First-principles data

We ran DFT-PBEsol on rhombohedral Rb2KAg3Sb2 (R-3m) and found that its lowest optical phonon at the zone centre (negative if imaginary) is 47.20 cm⁻¹, its mean electronic relative permittivity is 8.357 and its long-wavelength refractive index (mean over directions) is 2.891. We ran PET-MAD-S 1.6 (machine-learned potential) on tetragonal TiZr2Cu (P4mm) and found that its lowest optical phonon at the zone centre (negative if imaginary) is 116.5 cm⁻¹.